| formula | case | method | greatest force pulling the Br back [eV/Å] | rise of the Br at the greatest force [Å] | angle of its flight from the normal (as the Br comes clear) [degrees] | kinetic energy of its lateral motion (as the Br comes clear) [eV] | kinetic energy of the slab (as the Br comes clear) [eV] | largest displacement in the slab (as the Br comes clear) [Å] |
|---|---|---|---|---|---|---|---|---|
| clean Si(100)-p(2×2) buckled-dimer surface after addition of 1.7 Br atoms per nm² | recoil ejection of Br from the surface, outermost Br atom with 1 Br-Si bond to the surface, 4.976 eV recoil along the outward surface normal, 1.18 nm² cell, 0 K, single trajectory | r²SCAN molecular dynamics | 2.28 | 0.80 | 17 | 0.07 | 0.29 | 0.50 |
| initially bare Ge(100), with buckled dimers (p(2×2)), then modified (added Br: 4.7 per nm²) | recoil ejection of Br from the surface, kick along the outward normal to the Br atom, which has 1 Br-Ge bond to the surface and is outermost, 1.28 nm² cell at 0 K, one trajectory after a recoil of 3.774 eV | r²SCAN molecular dynamics | 2.09 | 0.60 | 10 | 0.02 | 0.32 | 0.83 |